DFT (PBEsol) run on Al4Ir7CoMn4 (space group P-43m) finished: density of states within about 0.4 eV of the Fermi level = 0.513 states/eV per atom, spin polarisation near the Fermi level = 91.09 %, largest spin moment on one atom = 3.208 μB
DFT-LDA run on Ba2Ir2Al7In (space group P2/m) (remark: doubtful) finished: density of states within about 0.4 eV of the Fermi level = 0.333 states/eV per atom
DFT (PBEsol) run on Co2SrGeP (space group Cm) finished: density of states within about 0.4 eV of the Fermi level = 0.684 states/eV per atom, spin polarisation near the Fermi level = 11.89 %, largest spin moment on one atom = 0.393 μB, energy relative to the I4mm order = 0.966 meV/atom
rev-vdW-DF2 run on MoNbSe5 (space group P21/m), on the lattice of NbCrSe5 finished: density of states within about 0.4 eV of the Fermi level = 0.288 states/eV per atom
TM run on W4Te7S (space group Pm), +1.5% biaxial strain in the (001) plane finished: density of states within about 0.4 eV of the Fermi level = 0.290 states/eV per atom
rVV10 run on C2H4Sb4 (space group P21/c), +2% biaxial strain in the (010) plane, other dimensions held finished: density of states within about 0.4 eV of the Fermi level = 0.183 states/eV per atom, energy relative to the unstrained cell = 2.706 meV/atom, mean in-plane stress, positive in tension = 1.106 GPa
r2SCAN meta-GGA run on BiHg4Ca2Ba2Sb3 (space group Cm) finished: density of states within about 0.4 eV of the Fermi level = 0.311 states/eV per atom
r2SCAN meta-GGA run on Mo3TaO8 (space group R-3), on the lattice of TaRu3O8 finished: density of states within about 0.4 eV of the Fermi level = 0.228 states/eV per atom, spin polarisation near the Fermi level = 93.08 %
v2-sregTM run on ScRhPb (space group Pnma) finished: density of states within about 0.4 eV of the Fermi level = 0.531 states/eV per atom
DFT (PBEsol) run on Fe2CdO4 (space group Imma), on the lattice of MgFe2O4 finished: density of states within about 0.4 eV of the Fermi level = 0.302 states/eV per atom, spin polarisation near the Fermi level = 25.02 %, shear modulus (Hill average) = 42.91 GPa, Young's modulus (Hill average) = 121.3 GPa, largest spin moment on one atom = 3.212 μB, Poisson's ratio (Hill average) = 0.413
r2SCAN meta-GGA run on RuMo2Nb3 (space group Cmmm), +1.5% biaxial strain in the (001) plane finished: density of states within about 0.4 eV of the Fermi level = 0.556 states/eV per atom, energy relative to the unstrained cell = 10.12 meV/atom, mean in-plane stress, positive in tension = 6.636 GPa
HSE06 hybrid DFT run on Ir3Mn (space group I4/mmm), spins 120° spiral finished: density of states within about 0.4 eV of the Fermi level = 0.519 states/eV per atom, largest spin moment on one atom = 3.931 μB